{"formula": "cubic PdKF3", "sg": "Pm-3m", "xc": "r2SCAN", "DOS near EF (about ±0.2 eV) [states/eV per atom]": 0.259}
{"formula": "hexagonal Sn2InFe3", "sg": "P6/mmm", "xc": "AM05+SOC", "remark": "not the ground state", "DOS near EF (about ±0.2 eV) [states/eV per atom]": 0.637, "maximum spin magnetic moment on a single atom [Bohr magnetons]": 1.835, "magnitude of the largest atomic orbital magnetic moment [Bohr magnetons]": 0.071}
{"formula": "tetragonal ZnCrHf2", "sg": "P4/mmm", "xc": "SCAN", "DOS near EF (about ±0.2 eV) [states/eV per atom]": 0.968, "average vF [10⁵ m/s]": 3.162}
{"formula": "Y5CuIn4", "sg": "P4/mmm", "xc": "BLYP", "DOS near EF (about ±0.2 eV) [states/eV per atom]": 0.702}
{"formula": "tetragonal Sn2InCu4Sb", "sg": "I4/mmm", "xc": "HSE06", "DOS near EF (about ±0.2 eV) [states/eV per atom]": 0.438}
{"formula": "SrTi2HfO6", "sg": "P4/mmm", "case": "at 2 GPa", "xc": "PBEsol", "DOS near EF (about ±0.2 eV) [states/eV per atom]": 0.451}
{"formula": "trigonal Zr2TaS2Se4", "sg": "P3m1", "xc": "LDA", "DOS near EF (about ±0.2 eV) [states/eV per atom]": 0.436}
{"formula": "MgTaPd6", "sg": "P4/mmm", "xc": "HSE06", "DOS near EF (about ±0.2 eV) [states/eV per atom]": 0.200, "G_VRH [GPa]": 83.03, "aggregate Young's modulus Y (VRH) [GPa]": 213.8, "second-order elastic constant C11 [GPa]": 259.1, "second-order elastic constant C12 [GPa]": 128.3, "second-order elastic constant C13 [GPa]": 125.4}
{"formula": "Sr2TaPt4Si3", "sg": "P-4m2", "xc": "PBEsol", "DOS near EF (about ±0.2 eV) [states/eV per atom]": 0.621, "G_VRH [GPa]": 36.90, "aggregate Young's modulus Y (VRH) [GPa]": 101.6, "second-order elastic constant C11 [GPa]": 186.6, "second-order elastic constant C12 [GPa]": 88.89, "second-order elastic constant C13 [GPa]": 130.3}
{"formula": "cubic TaK2Br6", "sg": "Fm-3m", "case": "uniaxially strained by +2.4% along [110]", "xc": "r2SCAN", "DOS near EF (about ±0.2 eV) [states/eV per atom]": 0.979, "E_strained − E_unstrained [meV atom⁻¹]": 1.043, "uniaxial stress (+ tensile, − compressive) [GPa]": 0.384}
{"formula": "Ti2HfS4Se2", "sg": "Cm", "case": "at 2 GPa", "xc": "rev-vdW-DF2", "DOS near EF (about ±0.2 eV) [states/eV per atom]": 0.189}
{"formula": "InBPAs", "sg": "R3m", "case": "on the lattice of GaBPAs", "xc": "r²SCAN+D3(BJ)", "DOS near EF (about ±0.2 eV) [states/eV per atom]": 0.179, "average vF [10⁵ m/s]": 4.191}
{"formula": "orthorhombic Ba3S", "sg": "Cmme", "xc": "r²SCAN+D3(BJ)", "DOS near EF (about ±0.2 eV) [states/eV per atom]": 0.686}
{"formula": "monoclinic Ni7V2", "sg": "C2/m", "case": "fixed Ta2Ni7 cell", "xc": "LDA", "DOS near EF (about ±0.2 eV) [states/eV per atom]": 1.127}
{"formula": "tetragonal InNb3", "sg": "P4/mmm", "xc": "PBEsol", "DOS near EF (about ±0.2 eV) [states/eV per atom]": 0.631, "G_VRH [GPa]": 61.56, "aggregate Young's modulus Y (VRH) [GPa]": 163.1, "second-order elastic constant C11 [GPa]": 235.7, "second-order elastic constant C12 [GPa]": 133.0, "second-order elastic constant C13 [GPa]": 118.3}
{"formula": "trigonal Cu5AgRu2", "sg": "P3m1", "case": "uniaxially strained by +3% along [0001]", "xc": "PBEsol", "DOS near EF (about ±0.2 eV) [states/eV per atom]": 0.798, "E_strained − E_unstrained [meV atom⁻¹]": 7.813, "uniaxial stress (+ tensile, − compressive) [GPa]": 6.641}
{"formula": "monoclinic Sn3GaPt2Ca2", "sg": "Cm", "case": "at a pressure of 1 GPa", "xc": "HSE06", "DOS near EF (about ±0.2 eV) [states/eV per atom]": 0.278}
{"formula": "BaSrRhGe", "sg": "R3m", "xc": "r2SCAN", "DOS near EF (about ±0.2 eV) [states/eV per atom]": 0.918, "average vF [10⁵ m/s]": 2.751}
{"formula": "tetragonal Bi3Al4Sb", "sg": "I4mm", "xc": "r2SCAN", "remark": "doubtful: it relaxed to a cell whose proportions differ from the given one's by over 8%", "DOS near EF (about ±0.2 eV) [states/eV per atom]": 0.150, "G_VRH [GPa]": 10.04, "aggregate Young's modulus Y (VRH) [GPa]": 25.31, "second-order elastic constant C11 [GPa]": 52.90, "second-order elastic constant C12 [GPa]": 33.98, "second-order elastic constant C13 [GPa]": 8.17}
{"formula": "orthorhombic Hf4CO", "sg": "Cmmm", "xc": "PBEsol", "DOS near EF (about ±0.2 eV) [states/eV per atom]": 0.443}
{"formula": "tetragonal RuTa7", "sg": "I4/mmm", "xc": "HSE06", "DOS near EF (about ±0.2 eV) [states/eV per atom]": 0.677}
{"formula": "triclinic AgNb2O6", "sg": "P-1", "xc": "TM", "remark": "doubtful: a missing or small moment may come from starting with too little spin, or none", "DOS near EF (about ±0.2 eV) [states/eV per atom]": 0.288}
{"formula": "tetragonal Sn4Ag3LiBa2", "sg": "P-4m2", "xc": "MS-PBEl", "DOS near EF (about ±0.2 eV) [states/eV per atom]": 0.532}
{"formula": "tetragonal NbSiSe", "sg": "P4/nmm", "case": "under biaxial strain of -0.8% in the (001) plane", "xc": "HSE06+D3(BJ)", "DOS near EF (about ±0.2 eV) [states/eV per atom]": 0.293}
{"formula": "L12 InPt3", "case": "uniaxially strained by -1.6% along [110]", "xc": "WC", "DOS near EF (about ±0.2 eV) [states/eV per atom]": 0.758, "average vF [10⁵ m/s]": 3.930}
{"formula": "tetragonal Ga3Pt4ScSr2", "sg": "P-4m2", "xc": "PBEsol+SOC", "DOS near EF (about ±0.2 eV) [states/eV per atom]": 0.466}
{"formula": "orthorhombic Ni5Hf", "sg": "Cmmm", "xc": "HSEsol", "DOS near EF (about ±0.2 eV) [states/eV per atom]": 0.390}
{"formula": "V5IrSi2", "sg": "P-4m2", "xc": "PBEsol", "DOS near EF (about ±0.2 eV) [states/eV per atom]": 0.648}
{"formula": "V5Pb", "sg": "Cmmm", "xc": "N12", "DOS near EF (about ±0.2 eV) [states/eV per atom]": 0.977}
{"formula": "Sc2PdSi2", "sg": "C2/m", "case": "-1.2% uniaxial strain along [001]", "xc": "MS0", "remark": "doubtful: the average over energy may be far from the value at the Fermi level itself, and can even change the other way", "DOS near EF (about ±0.2 eV) [states/eV per atom]": 0.643}
{"formula": "tetragonal Li3AuCa", "sg": "I4mm", "xc": "r2SCAN", "DOS near EF (about ±0.2 eV) [states/eV per atom]": 0.485, "G_VRH [GPa]": 10.24, "aggregate Young's modulus Y (VRH) [GPa]": 26.61, "second-order elastic constant C11 [GPa]": 39.69, "second-order elastic constant C12 [GPa]": 22.28, "second-order elastic constant C13 [GPa]": 14.49}
{"formula": "rhombohedral W2NbTaC3", "sg": "R3m", "xc": "r2SCAN", "DOS near EF (about ±0.2 eV) [states/eV per atom]": 0.424}